When a Br-for-O substitution in ZnO (zinc oxide) (defect charge +1, concentration 1e20 cm⁻³, carrier-phonon scattering not included) is calculated with PBEsol (partly with r2SCAN force constants) + T-matrix and Boltzmann transport (remark: the same calculation in r2SCAN missed its lab check on dopants that give free carriers; the longest shear waves are probably too slow), the mean phonon-defect scattering rate from the mass change alone (0.5 THz) is 0.012 ns⁻¹ and the mean phonon-defect scattering rate from the mass change alone (1 THz) is 0.19 ns⁻¹.
When Zn on In's site in bixbyite In2O3 (Ia-3) (C2-symmetric In site, charge +3, 2 unpaired electrons, no free-carrier scattering, 1e20 defects/cm³) is calculated with HSE06 (partly with r2SCAN force constants) + T-matrix and Boltzmann transport (remark: the same calculation in r2SCAN missed its lab check on dopants that give free carriers; leaves out scattering by the defect's spin or reorientation; rough, as an atom is too loosely held to be harmonic), the mean phonon-defect scattering rate from the mass change alone (0.5 THz) is 0.0027 ns⁻¹, the mean phonon-defect scattering rate from the mass change alone (1 THz) is 0.042 ns⁻¹, the mean phonon-defect scattering rate from the mass change alone (1.5 THz) is 0.21 ns⁻¹, the mean phonon-defect scattering rate from the mass change alone (2 THz) is 0.67 ns⁻¹, the mean phonon-defect scattering rate from the mass change alone (3 THz) is 4.1 ns⁻¹ and the mean phonon-defect scattering rate from the mass change alone (4 THz) is 18 ns⁻¹.